a-Si3N4 carrying 4.3 F and 4.3 NH per square nanometre, surface N atom (bonded to H and 2 Si, and to Zr of the adsorbate; 0.8 Å below the adsorbate-free surface's top heavy atom) beside intact adsorbed ZrCl4, adsorbed at a surface density of 0.86 × 10¹⁴ per cm² by PBEsol ΔSCF on r2SCAN+rVV10 geometries (remark: its lab check passed, but had no case like this; one small patch, and a learned potential made the glass; the surface is metastable, as it has a lower form) => N 1s binding energy (referenced to the vacuum level of the adsorbate-free surface, calibrated to one measured line) 403.44 eV, N 1s CLS relative to the substrate component 0.50 eV
clean TiN(100) surface, surface N atom (bonded to 5 Ti, and to Ta of the adsorbate; level with the adsorbate-free surface's top heavy atom) beside the adsorbed product of the step TaCl5 → TaCl4* + Cl*, adsorbed at a surface density of 0.86 × 10¹⁴ per cm² by PBEsol ΔSCF on r2SCAN+rVV10 geometries (remark: its lab check passed, but had no case like this; the product may have lower forms) => N 1s BE (vs. EF, one-point calibration to experiment) 398.24 eV, N 1s CLS relative to the substrate component 0.80 eV